First-principles data

## Zr4NiBi2 intermetallic in I4/mcm, (101) face, thickness t = 11.5 Å
HSE06 results
calculated E_gap: 0.00 eV

## NaMoF6 in Fm-3m, (001) surface, 8.3 Å film
SCAN+rVV10 results
electron affinity χ: 5.59 eV

## Ba2WO5 in Pnma, Pd substituting for W, 1 in 4
r2SCAN+D3(BJ) results
net spin magnetisation per cell: 2 μB
highest spin moment of any atom: 0.478 μB

## Bi2Sb2STe5 in Cm
LDA results
V/N: 30.9 Å3/atom

## iron arsenide Fe3As in Pm-3n, lead on the arsenic site (PbAs), substituted fraction x = 1/8
PBEsol+DMFT results
largest paramagnetic-state d-shell local moment at long times: 1.670 μB
largest instantaneous d-shell magnetic moment: 2.277 μB

## indium gallium aluminum antimonide InGa4AlSb6 in Cm, (010) face, thickness t = 19.6 Å
HISS+SOC results
VBM depth below vacuum: 4.90 eV

## Hf5TiRh4 intermetallic in P4/mmm, (101) face, thickness t = 9.6 Å
HSEsol results
workfunction: 4.13 eV

## Ca5ZnO6 in C2/m, Hg substituting for Zn, 1 in 4
r2SCAN+D3(BJ) results
calculated maximum gap around the Fermi energy: 3.196 eV
calculated HOMO-LUMO gap: 3.196 eV

## Ti3Au4Al intermetallic in I4/mmm, (100) face, thickness t = 4.4 Å
PBEsol results
total magnetic moment per atom: 0.36 Bohr magnetons per atom

## cerium cobalt carbide CeCoC2 in Cc, (010) face, thickness t = 10.4 Å
r2SCAN+rVV10 results
remark: doubtful: it includes the strain energy of another functional's geometry
surface energy γ: 1.71 J/m²

## cesium potassium rubidium sulfide Cs3KRb2S6 in Imm2
r2SCAN results
V/N: 39.9 Å3/atom

## Ti2FeIn intermetallic in P-1
PET-OMat-S (machine-learned potential) results
V/N: 16.8 Å3/atom